Relaxed structures from a DFT study of interstitial Li at the Ga core of the 30° Shockley partial in GaAs (F-43m)

They can include metastable forms and reference structures, such as a clean host or a free molecule. Learned potentials proposed many of the starting structures, and made any amorphous part.

The defect in the perfect supercell (As288Ga288Li, charge +1), relaxed in r2SCAN:
577
Lattice="20.8284 -19.6372 0 20.8284 19.6372 0 0 0 16.0337" pbc="T T T"
As 20.831 -17.181 0.001
Ga 23.147 -16.364 0
As 16.201 -13.908 0
As 23.144 -13.91 0
Ga 18.516 -13.091 0
Ga 25.458 -13.093 0.001
As 11.571 -10.636 0
As 18.514 -10.637 0
As 25.455 -10.638 0
Ga 13.886 -9.819 0
Ga 20.828 -9.82 0
Ga 27.768 -9.821 0.002
As 13.886 -7.365 0
As 20.827 -7.366 0
As 27.764 -7.366 0.002
Ga 9.259 -6.546 0
Ga 16.2 -6.547 0
Ga 23.139 -6.546 0.001
Ga 30.074 -6.549 0.01
As 9.259 -4.092 0
As 16.2 -4.093 0
As 23.139 -4.092 0
As 30.069 -4.093 0.002
As 37.038 -4.093 0.015
Ga 4.635 -3.272 0
Ga 11.573 -3.275 0
Ga 18.513 -3.275 0
Ga 25.449 -3.27 0.002
As 4.632 -0.818 0
As 11.572 -0.82 0
As 18.513 -0.82 0
As 25.452 -0.817 0.001
As 32.396 -0.802 0.002
As 39.347 -0.814 0.004
Ga 0.007 0.004 0.002
Ga 6.947 -0.001 0
Ga 13.886 -0.004 0
Ga 20.825 -0.001 0
Ga 27.763 0.005 0.003
Ga 34.713 0.012 0.01
As 6.945 2.454 0
As 13.886 2.452 0
As 20.827 2.453 0
As 27.767 2.458 0.001
As 34.713 2.462 0.001
Ga 9.259 3.269 0
Ga 16.2 3.267 0
Ga 23.14 3.273 0
Ga 30.08 3.278 0.001
Ga 37.03 3.277 0.002
As 9.257 5.725 0.001
As 16.201 5.723 0.002
As 23.142 5.728 0
As 30.084 5.731 0
Ga 11.57 6.538 0.002
Ga 18.515 6.541 0
Ga 25.455 6.547 0
Ga 32.398 6.548 0
As 11.569 8.996 0.004
As 18.517 8.997 0.003
As 25.457 9.001 0
Ga 13.881 9.807 0.007
Ga 20.831 9.817 0
Ga 27.772 9.82 0
As 13.891 12.266 0.015
As 20.833 12.273 0.003
As 27.773 12.274 0
Ga 16.203 13.09 0.006
Ga 23.149 13.092 0
As 23.148 15.546 0.002
Ga 18.524 16.373 0.007
Ga 32.362 -3.246 0.057
Ga 19.674 -16.362 2.005
As 19.672 -13.909 2.004
As 26.615 -13.911 2.005
Ga 15.043 -13.09 2.004
Ga 21.987 -13.092 2.004
As 15.043 -10.637 2.004
As 21.985 -10.638 2.004
As 28.926 -10.639 2.005
Ga 10.414 -9.818 2.004
Ga 17.357 -9.819 2.004
Ga 24.298 -9.82 2.005
As 10.415 -7.364 2.004
As 17.357 -7.365 2.004
As 24.296 -7.365 2.005
As 31.238 -7.367 2.007
Ga 12.73 -6.547 2.004
Ga 19.67 -6.547 2.004
Ga 26.608 -6.546 2.006
Ga 33.548 -6.549 2.013
As 5.789 -4.091 2.004
As 12.729 -4.093 2.004
As 19.67 -4.093 2.004
As 26.607 -4.091 2.005
As 33.561 -4.093 2.014
Ga 8.104 -3.273 2.004
Ga 15.043 -3.275 2.004
Ga 21.982 -3.273 2.005
Ga 28.916 -3.267 2.01
Ga 35.872 -3.263 2.013
As 1.161 -0.817 2.005
As 8.102 -0.819 2.004
As 15.043 -0.821 2.004
As 21.983 -0.819 2.004
As 28.923 -0.815 2.006
As 35.873 -0.812 2.008
Ga 3.477 0.001 2.004
Ga 10.416 -0.002 2.004
Ga 17.356 -0.003 2.004
Ga 24.294 0.002 2.005
Ga 31.233 0.01 2.01
Ga 38.189 0.006 2.007
As 3.474 2.455 2.004
As 10.415 2.453 2.004
As 17.357 2.452 2.005
As 24.297 2.456 2.004
As 31.24 2.461 2.005
As 38.187 2.458 2.005
Ga 5.788 3.272 2.004
Ga 12.729 3.268 2.004
Ga 19.67 3.271 2.004
Ga 26.609 3.276 2.005
Ga 33.554 3.279 2.006
As 12.729 5.724 2.005
As 19.671 5.726 2.005
As 26.612 5.729 2.004
As 33.556 5.73 2.004
Ga 8.1 6.543 2.005
Ga 15.042 6.539 2.005
Ga 21.985 6.545 2.004
Ga 28.926 6.548 2.004
As 15.044 8.996 2.007
As 21.986 9 2.004
As 28.928 9.002 2.004
Ga 10.41 9.814 2.007
Ga 17.358 9.815 2.005
Ga 24.301 9.819 2.004
As 17.36 12.272 2.007
As 24.302 12.274 2.005
Ga 19.675 13.093 2.005
Ga 26.617 13.092 2.004
As 19.677 15.547 2.007
Ga 21.993 16.367 2.005
As 20.831 -17.181 4.008
Ga 23.146 -16.363 4.008
As 16.2 -13.908 4.008
As 23.144 -13.91 4.008
Ga 18.515 -13.091 4.008
Ga 25.458 -13.093 4.009
As 11.571 -10.636 4.008
As 18.514 -10.637 4.008
As 25.456 -10.638 4.009
Ga 13.886 -9.819 4.008
Ga 20.828 -9.819 4.008
Ga 27.768 -9.82 4.009
As 13.886 -7.365 4.008
As 20.827 -7.365 4.008
As 27.767 -7.365 4.009
Ga 9.259 -6.546 4.008
Ga 16.2 -6.547 4.008
Ga 23.14 -6.546 4.009
Ga 30.077 -6.545 4.009
As 9.259 -4.092 4.008
As 16.2 -4.093 4.008
As 23.139 -4.092 4.009
As 30.08 -4.09 4.009
As 37.032 -4.09 4.009
Ga 4.634 -3.271 4.008
Ga 11.573 -3.275 4.008
Ga 18.513 -3.275 4.008
Ga 25.45 -3.27 4.009
Ga 32.39 -3.265 4.009
As 4.632 -0.818 4.008
As 11.573 -0.82 4.008
As 18.513 -0.82 4.008
As 25.452 -0.816 4.009
As 32.397 -0.813 4.009
As 39.346 -0.816 4.009
Ga 0.005 0.003 4.008
Ga 6.947 -0.001 4.008
Ga 13.886 -0.003 4.008
Ga 20.825 -0.001 4.008
Ga 27.763 0.005 4.009
Ga 34.711 0.008 4.009
As 6.945 2.454 4.008
As 13.886 2.452 4.008
As 20.827 2.453 4.008
As 27.768 2.458 4.009
As 34.714 2.459 4.009
Ga 9.259 3.27 4.008
Ga 16.199 3.269 4.008
Ga 23.139 3.273 4.008
Ga 30.08 3.278 4.009
Ga 37.029 3.277 4.008
As 9.257 5.726 4.009
As 16.2 5.724 4.008
As 23.141 5.728 4.008
As 30.084 5.731 4.008
Ga 11.571 6.541 4.008
Ga 18.514 6.543 4.008
Ga 25.455 6.547 4.008
Ga 32.398 6.548 4.008
As 11.571 8.998 4.009
As 18.515 8.999 4.008
As 25.457 9.001 4.008
Ga 13.883 9.814 4.008
Ga 20.83 9.819 4.008
Ga 27.771 9.82 4.008
As 13.887 12.271 4.009
As 20.831 12.274 4.008
As 27.773 12.274 4.008
Ga 16.2 13.092 4.009
Ga 23.146 13.093 4.008
As 23.147 15.547 4.008
Ga 18.519 16.369 4.008
Ga 19.675 -16.362 6.012
As 19.672 -13.909 6.013
As 26.614 -13.911 6.013
Ga 15.043 -13.09 6.013
Ga 21.987 -13.092 6.013
As 15.043 -10.637 6.013
As 21.985 -10.638 6.013
As 28.926 -10.639 6.013
Ga 10.414 -9.818 6.012
Ga 17.357 -9.819 6.013
Ga 24.298 -9.82 6.013
As 10.415 -7.364 6.012
As 17.357 -7.365 6.013
As 24.297 -7.365 6.013
As 31.238 -7.367 6.011
Ga 12.73 -6.547 6.013
Ga 19.67 -6.547 6.013
Ga 26.608 -6.545 6.011
Ga 33.548 -6.55 6.006
As 5.789 -4.091 6.012
As 12.729 -4.093 6.013
As 19.67 -4.093 6.013
As 26.607 -4.091 6.013
As 33.561 -4.093 6.004
Ga 8.104 -3.273 6.012
Ga 15.043 -3.275 6.013
Ga 21.982 -3.273 6.013
Ga 28.916 -3.267 6.007
Ga 35.873 -3.263 6.005
As 1.161 -0.817 6.012
As 8.102 -0.819 6.012
As 15.043 -0.821 6.012
As 21.983 -0.819 6.013
As 28.923 -0.815 6.013
As 35.873 -0.812 6.01
Ga 3.477 0.001 6.012
Ga 10.416 -0.002 6.012
Ga 17.356 -0.003 6.013
Ga 24.294 0.002 6.013
Ga 31.233 0.01 6.008
Ga 38.189 0.006 6.01
As 3.474 2.455 6.012
As 10.415 2.453 6.012
As 17.357 2.452 6.012
As 24.297 2.456 6.013
As 31.24 2.461 6.012
As 38.187 2.458 6.012
Ga 5.788 3.272 6.012
Ga 12.729 3.268 6.012
Ga 19.67 3.27 6.012
Ga 26.609 3.276 6.013
Ga 33.554 3.279 6.011
As 12.729 5.724 6.012
As 19.671 5.726 6.011
As 26.612 5.729 6.012
As 33.556 5.73 6.013
Ga 8.1 6.543 6.012
Ga 15.042 6.54 6.011
Ga 21.985 6.545 6.012
Ga 28.926 6.548 6.012
As 15.044 8.996 6.01
As 21.986 9 6.011
As 28.928 9.002 6.012
Ga 10.41 9.814 6.01
Ga 17.358 9.815 6.012
Ga 24.301 9.819 6.012
As 17.36 12.272 6.01
As 24.302 12.274 6.011
Ga 19.676 13.093 6.012
Ga 26.617 13.092 6.012
As 19.677 15.547 6.01
Ga 21.993 16.367 6.011
As 20.831 -17.181 8.016
Ga 23.147 -16.363 8.017
As 16.2 -13.908 8.017
As 23.144 -13.91 8.017
Ga 18.516 -13.091 8.017
Ga 25.458 -13.093 8.017
As 11.571 -10.636 8.017
As 18.514 -10.637 8.017
As 25.456 -10.638 8.017
Ga 13.886 -9.819 8.017
Ga 20.828 -9.82 8.017
Ga 27.768 -9.821 8.016
As 13.886 -7.365 8.017
As 20.827 -7.365 8.017
As 27.765 -7.365 8.016
Ga 9.259 -6.546 8.016
Ga 16.2 -6.547 8.017
Ga 23.14 -6.546 8.017
Ga 30.075 -6.549 8.008
As 9.259 -4.092 8.017
As 16.2 -4.093 8.017
As 23.139 -4.092 8.017
As 30.069 -4.093 8.016
As 37.038 -4.093 8.002
Ga 4.635 -3.272 8.016
Ga 11.573 -3.275 8.017
Ga 18.513 -3.275 8.017
Ga 25.45 -3.27 8.016
Ga 32.362 -3.246 7.961
As 4.632 -0.818 8.016
As 11.572 -0.82 8.017
As 18.513 -0.82 8.017
As 25.452 -0.817 8.017
As 32.396 -0.802 8.016
As 39.347 -0.813 8.014
Ga 0.008 0.004 8.015
Ga 6.947 -0.001 8.017
Ga 13.886 -0.004 8.017
Ga 20.826 -0.001 8.017
Ga 27.763 0.005 8.015
Ga 34.714 0.011 8.008
As 6.945 2.454 8.017
As 13.886 2.452 8.016
As 20.827 2.454 8.016
As 27.767 2.458 8.017
As 34.713 2.461 8.016
Ga 9.259 3.269 8.016
Ga 16.2 3.267 8.016
Ga 23.14 3.273 8.017
Ga 30.08 3.278 8.016
Ga 37.03 3.277 8.015
As 9.257 5.725 8.016
As 16.201 5.723 8.014
As 23.142 5.728 8.016
As 30.084 5.73 8.017
Ga 11.57 6.538 8.015
Ga 18.515 6.541 8.016
Ga 25.455 6.547 8.017
Ga 32.398 6.548 8.017
As 11.569 8.996 8.014
As 18.517 8.997 8.014
As 25.457 9.001 8.016
Ga 13.881 9.807 8.01
Ga 20.832 9.817 8.016
Ga 27.772 9.819 8.016
As 13.891 12.266 8.003
As 20.833 12.272 8.014
As 27.773 12.274 8.016
Ga 16.204 13.089 8.011
Ga 23.149 13.092 8.016
As 23.148 15.546 8.014
Ga 18.524 16.373 8.01
Ga 19.676 -16.361 10.02
As 19.673 -13.908 10.021
As 26.614 -13.911 10.021
Ga 15.043 -13.09 10.021
Ga 21.987 -13.091 10.021
As 15.043 -10.637 10.021
As 21.986 -10.638 10.021
As 28.924 -10.64 10.021
Ga 10.414 -9.818 10.021
Ga 17.357 -9.82 10.021
Ga 24.299 -9.82 10.021
As 10.415 -7.364 10.021
As 17.357 -7.366 10.021
As 24.297 -7.365 10.021
As 31.224 -7.372 10.019
Ga 33.531 -6.578 9.982
Ga 12.729 -6.547 10.021
Ga 19.67 -6.547 10.021
Ga 26.608 -6.545 10.02
As 5.789 -4.091 10.021
As 12.729 -4.093 10.021
As 19.67 -4.093 10.021
As 26.606 -4.091 10.021
As 33.533 -4.075 9.984
Ga 8.104 -3.274 10.021
Ga 15.043 -3.276 10.021
Ga 21.982 -3.273 10.021
Ga 28.913 -3.264 10.018
Ga 35.893 -3.238 9.982
As 1.161 -0.817 10.02
As 8.102 -0.819 10.021
As 15.043 -0.821 10.021
As 21.983 -0.819 10.021
As 28.921 -0.813 10.021
As 35.872 -0.797 10.019
Ga 3.478 0.001 10.02
Ga 10.416 -0.003 10.021
Ga 17.356 -0.003 10.021
Ga 24.294 0.002 10.021
Ga 31.229 0.011 10.019
Ga 38.195 0.01 10.015
As 3.474 2.455 10.021
As 10.415 2.452 10.021
As 17.357 2.452 10.021
As 24.297 2.456 10.021
As 31.239 2.461 10.021
As 38.188 2.46 10.021
Ga 5.789 3.271 10.021
Ga 12.729 3.267 10.02
Ga 19.67 3.27 10.021
Ga 26.609 3.276 10.021
Ga 33.554 3.277 10.02
As 12.728 5.723 10.02
As 19.672 5.725 10.02
As 26.612 5.729 10.021
As 33.556 5.729 10.021
Ga 8.1 6.541 10.02
Ga 15.044 6.532 10.019
Ga 21.985 6.544 10.021
Ga 28.926 6.548 10.021
As 15.049 8.992 10.011
As 21.987 8.999 10.02
As 28.928 9.001 10.021
Ga 10.408 9.807 10.015
Ga 17.365 9.808 10.02
Ga 24.302 9.819 10.021
As 17.368 12.266 10.008
As 24.303 12.273 10.02
Ga 19.685 13.088 10.02
Ga 26.618 13.092 10.021
As 19.681 15.543 10.01
Ga 21.999 16.368 10.019
As 20.832 -17.179 12.025
Ga 23.148 -16.363 12.025
As 16.2 -13.908 12.025
As 23.144 -13.909 12.025
Ga 18.515 -13.091 12.025
Ga 25.458 -13.093 12.025
As 11.571 -10.636 12.025
As 18.514 -10.638 12.025
As 25.456 -10.638 12.026
Ga 13.886 -9.819 12.025
Ga 20.828 -9.82 12.025
Ga 27.768 -9.821 12.026
As 13.886 -7.365 12.025
As 20.827 -7.366 12.025
As 27.765 -7.365 12.026
Ga 9.259 -6.546 12.025
Ga 16.2 -6.548 12.025
Ga 23.139 -6.546 12.026
Ga 30.073 -6.548 12.026
Li 34.714 -4.911 12.024
As 9.259 -4.092 12.025
As 16.2 -4.093 12.025
As 23.139 -4.092 12.025
As 30.063 -4.093 12.026
As 37.071 -4.075 12.025
Ga 4.635 -3.272 12.025
Ga 11.573 -3.275 12.025
Ga 18.513 -3.275 12.025
Ga 25.449 -3.271 12.026
Ga 32.35 -3.239 12.026
As 4.631 -0.818 12.025
As 11.572 -0.82 12.025
As 18.513 -0.821 12.025
As 25.452 -0.817 12.026
As 32.394 -0.798 12.026
As 39.347 -0.804 12.025
Ga 0.013 0.007 12.025
Ga 6.947 -0.001 12.025
Ga 13.886 -0.004 12.025
Ga 20.826 -0.001 12.025
Ga 27.762 0.006 12.026
Ga 34.712 0.011 12.026
As 6.944 2.453 12.025
As 13.886 2.452 12.025
As 20.827 2.453 12.025
As 27.767 2.458 12.026
As 34.714 2.461 12.026
Ga 9.259 3.268 12.025
Ga 16.2 3.267 12.025
Ga 23.14 3.273 12.025
Ga 30.08 3.278 12.026
Ga 37.03 3.277 12.026
As 9.255 5.723 12.025
As 16.201 5.724 12.025
As 23.142 5.727 12.025
As 30.084 5.73 12.025
Ga 11.57 6.532 12.025
Ga 18.516 6.539 12.025
Ga 25.455 6.546 12.025
Ga 32.398 6.548 12.025
As 11.559 8.992 12.026
As 18.518 8.996 12.025
As 25.457 9.001 12.025
Ga 13.885 9.745 12.025
Ga 20.834 9.815 12.025
Ga 27.772 9.819 12.025
As 13.884 12.228 12.025
As 20.834 12.271 12.025
As 27.773 12.273 12.025
Ga 16.245 13.06 12.025
Ga 23.15 13.092 12.025
As 23.147 15.546 12.025
Ga 18.584 16.39 12.025
Ga 19.676 -16.361 14.03
As 19.673 -13.909 14.03
As 26.614 -13.911 14.03
Ga 15.043 -13.09 14.03
Ga 21.988 -13.092 14.03
As 15.043 -10.637 14.029
As 21.985 -10.638 14.03
As 28.924 -10.641 14.03
Ga 10.414 -9.818 14.029
Ga 17.357 -9.819 14.03
Ga 24.298 -9.82 14.03
As 10.415 -7.364 14.029
As 17.357 -7.366 14.029
As 24.297 -7.365 14.03
As 31.223 -7.372 14.033
Ga 12.729 -6.547 14.029
Ga 19.67 -6.547 14.03
Ga 26.608 -6.546 14.031
As 5.789 -4.091 14.029
As 12.729 -4.093 14.029
As 19.67 -4.093 14.03
As 26.606 -4.091 14.031
Ga 8.103 -3.274 14.029
Ga 15.043 -3.275 14.029
Ga 21.982 -3.273 14.03
Ga 28.912 -3.264 14.034
As 1.161 -0.816 14.031
As 8.102 -0.819 14.029
As 15.043 -0.821 14.029
As 21.983 -0.819 14.03
As 28.921 -0.813 14.031
As 35.872 -0.798 14.033
Ga 3.478 0.001 14.03
Ga 10.416 -0.003 14.029
Ga 17.356 -0.003 14.03
Ga 24.294 0.002 14.03
Ga 31.229 0.011 14.034
Ga 38.194 0.01 14.036
As 3.474 2.455 14.03
As 10.415 2.452 14.03
As 17.357 2.452 14.029
As 24.297 2.456 14.03
As 31.239 2.461 14.031
As 38.188 2.46 14.03
Ga 5.789 3.271 14.03
Ga 12.729 3.267 14.029
Ga 19.67 3.27 14.03
Ga 26.609 3.276 14.03
Ga 33.554 3.278 14.031
As 12.728 5.723 14.031
As 19.671 5.725 14.03
As 26.612 5.729 14.03
As 33.556 5.73 14.029
Ga 8.099 6.54 14.031
Ga 15.043 6.532 14.031
Ga 21.985 6.544 14.029
Ga 28.926 6.548 14.03
As 15.048 8.992 14.04
As 21.987 8.999 14.03
As 28.928 9.001 14.029
Ga 10.408 9.807 14.036
Ga 17.365 9.807 14.03
Ga 24.302 9.819 14.029
As 17.368 12.266 14.043
As 24.302 12.273 14.03
Ga 19.685 13.088 14.03
Ga 26.618 13.092 14.029
As 19.681 15.544 14.039
Ga 21.999 16.368 14.031
Ga 33.531 -6.578 14.069
As 33.533 -4.075 14.067
Ga 35.892 -3.238 14.069
